formula; space group; system; theory; result
NaBrF6; #166; -; SevenNet-l3i5 (machine-learned potential); "single-crystal elastic constant C11 24.74 GPa; single-crystal elastic constant C12 15.19 GPa; single-crystal elastic constant C13 7.95 GPa; single-crystal elastic constant C33 48.81 GPa; single-crystal elastic constant C44 -49.12 GPa"
MnLi2Cl4; #82; spins parallel; PBEsol+SOC; net magnetic moment μ 0.71 μB/atom